| Formula | Case | Method | Remark | Result |
|---|---|---|---|---|
| aqueous cleavage of the Si-H bond of Si(BH3⁻)(SiH3)(OH)-H (a cluster model of silicon with boron) by water | 3 additional explicit water molecules, pure water, direct pathway without an adduct | DLPNO-CCSD(T)/CBS//B3LYP-D4 plus ωB97M-V/SMD solvation | this method missed its lab check | complexation free energy at 25 °C (reactant complex minus separated reactants) 20.8 kJ mol⁻¹; free energy barrier measured from the isolated reactants at 25 °C for forming Si–O and breaking Si–H with 3 H transfers 163.7 kJ mol⁻¹; Gibbs energy ΔG of the post-reactive complex relative to the reactants at infinite separation (25 °C) -60.3 kJ mol⁻¹ |
| α-cristobalite SiO2(101) with single silanols (one OH per surface Si) at 4.9 per nm² | reaction O-H* + P(NMe2)3 → O-P(NMe2)2* + HNMe2 (first ligand exchange), lateral cell area of 1.63 nm² | ωB97M-V//r²SCAN+rVV10 with a CCSD(T) cluster correction | r2SCAN+rVV10 missed its lab check on barriers | ΔE‡ (from the adsorbed state) 1.30 eV; transition state energy with respect to the isolated reactants 0.37 eV; reverse barrier height with respect to an intermediate 1.46 eV; overall activation energy, largest rise from any state to a later one, with desorption included 1.30 eV |
| amorphous Al2O3 on amorphous InGa3Zn2O8 | In atom (bonded to 5 O at 2.07 to 2.46 Å; 0.4 Å into the amorphous InGa3Zn2O8 from the interface) in a stack | PBEsol ΔSCF on HSE06 geometries | atoms' shifts narrowly missed their lab check; one small model of the interface | In 3d binding energy shift relative to the average inside the amorphous InGa3Zn2O8 0.11 eV; initial-state In 3d CLS (vs. a-InGa3Zn2O8 interior average) -0.04 eV; final-state part of the In 3d CLS (vs. a-InGa3Zn2O8 interior mean) 0.15 eV |
| amorphous HfO2 surface bearing 6.7 OH groups per nm² | tetrakis(dimethylamido)hafnium adsorbed on a full inhibitor layer of trichloro(propyl)silane (bound by Si(nPr)Cl3 + H* → SiC3H7Cl2* + HCl; 2.5 per nm²), less one molecule per cell,, slab cell with a surface area of 1.19 nm² | HSE06-D3(BJ)//r²SCAN+rVV10 | not checked against measurements; one patch of a glass that a learned potential made | molecular adsorption energy (negative if bound) -1.14 eV |